compound	space group	case	functional	mean atomic volume [Å³/atom]
Zr2Hf3N5	R-3m	biaxially strained by -1% in the (0001) plane	PET-MAD-S 1.6 (machine-learned potential)	11.7
RuCoNiGe6	P3m1	-	GGA-PBEsol	15.4